At the DFT-r2SCAN level, Ti3Ni2Pd in P4/mmm, tetragonal shows a size of the Pd NMR quadrupolar coupling C_Q of 15.5 MHz and a highest NQR transition frequency for Pd of 4.64 MHz.
According to DFT-r2SCAN, Pa(BH4)3 in Fm-3c, cubic has a size of the H NMR quadrupolar coupling C_Q of 0.118 MHz and a highest NQR transition frequency for H of 0.095 MHz.
According to r2SCAN+rVV10, RhTe6Br3 in R-3c, rhombohedral has a size of the Br NMR quadrupolar coupling C_Q of 159 MHz and a highest NQR transition frequency for Br of 80.4 MHz.
At the DFT-r2SCAN level, Zr2GaSb in P21/m shows a size of the Sb NMR quadrupolar coupling C_Q of 109 MHz and a highest NQR transition frequency for Sb of 31.8 MHz.
According to DFT-r2SCAN, Mn5GeB2 in I4/mcm, tetragonal has a size of the B NMR quadrupolar coupling C_Q of 0.353 MHz and a highest NQR transition frequency for B of 0.179 MHz.
At the DFT-r2SCAN level, Sc2GeS in R-3m, rhombohedral shows a size of the Ge NMR quadrupolar coupling C_Q of 13.2 MHz, a highest NQR transition frequency for Ge of 2.20 MHz, a zz component of the S electric-field-gradient tensor in its principal axis system of -1.22 ×10²¹ V/m², a sulfur electric field gradient (EFG) asymmetry parameter of 0.00, a size of the S NMR quadrupolar coupling C_Q of 2.05 MHz and a highest NQR transition frequency for S of 1.03 MHz.
According to r2SCAN+rVV10, NaLiPo in P4/nmm, tetragonal has a size of the Li NMR quadrupolar coupling C_Q of 0.0075 MHz, a highest NQR transition frequency for Li of 0.0038 MHz, a zz component of the Po electric-field-gradient tensor in its principal axis system of 5.64 ×10²¹ V/m² and a polonium electric field gradient (EFG) asymmetry parameter of 0.00.
At the DFT-r2SCAN level, potassium sodium hexafluorosilicate (KNaSiF6) in Pnma, orthorhombic shows a size of the Na NMR quadrupolar coupling C_Q of 1.68 MHz, a highest NQR transition frequency for Na of 0.888 MHz, a zz component of the Si electric-field-gradient tensor in its principal axis system of 0.55 ×10²¹ V/m² and a silicon electric field gradient (EFG) asymmetry parameter of 0.38.
At the DFT-r2SCAN level, CuInW2O8 in C2/c, monoclinic shows a size of the In NMR quadrupolar coupling C_Q of 84.6 MHz, a highest NQR transition frequency for In of 13.9 MHz, a zz component of the W electric-field-gradient tensor in its principal axis system of 16.7 ×10²¹ V/m² and a tungsten electric field gradient (EFG) asymmetry parameter of 0.42.
According to DFT-r2SCAN, Li3SrOsN3 in R-3, rhombohedral has a size of the Sr NMR quadrupolar coupling C_Q of 51.3 MHz, a highest NQR transition frequency for Sr of 8.55 MHz, a zz component of the N electric-field-gradient tensor in its principal axis system of -2.95 ×10²¹ V/m², a nitrogen electric field gradient (EFG) asymmetry parameter of 0.51, a size of the N NMR quadrupolar coupling C_Q of 1.46 MHz and a highest NQR transition frequency for N of 1.28 MHz.
At the DFT-r2SCAN level, MnFe14Zn in Cmmm, orthorhombic shows a size of the Zn NMR quadrupolar coupling C_Q of 1.36 MHz and a highest NQR transition frequency for Zn of 0.405 MHz.
According to r2SCAN+rVV10, Rb4AuBrCl2 in I4/mmm, tetragonal has a size of the Cl NMR quadrupolar coupling C_Q of 0.107 MHz and a highest NQR transition frequency for Cl of 0.054 MHz.
According to DFT-r2SCAN, MgPd8Ga2 in C2/m, monoclinic has a size of the Ga NMR quadrupolar coupling C_Q of 14.7 MHz and a highest NQR transition frequency for Ga of 7.87 MHz.
At the r2SCAN+rVV10 level, Cs3RbK4Br8 in R-3m shows a size of the Rb NMR quadrupolar coupling C_Q of 6.57 MHz and a highest NQR transition frequency for Rb of 3.29 MHz.
At the DFT-r2SCAN level, HfZrCoAs in P2_1/m, monoclinic shows a size of the Zr NMR quadrupolar coupling C_Q of 11.1 MHz, a highest NQR transition frequency for Zr of 3.12 MHz, a zz component of the Co electric-field-gradient tensor in its principal axis system of 2.62 ×10²¹ V/m², a cobalt electric field gradient (EFG) asymmetry parameter of 0.95, a size of the Co NMR quadrupolar coupling C_Q of 26.6 MHz and a highest NQR transition frequency for Co of 5.15 MHz.
According to r2SCAN+U+rVV10, RbLiCoI4 in P21/m has a size of the Li NMR quadrupolar coupling C_Q of 0.030 MHz, a highest NQR transition frequency for Li of 0.017 MHz, a zz component of the Co electric-field-gradient tensor in its principal axis system of 0.91 ×10²¹ V/m², a cobalt electric field gradient (EFG) asymmetry parameter of 0.60, a size of the Co NMR quadrupolar coupling C_Q of 9.29 MHz and a highest NQR transition frequency for Co of 1.92 MHz.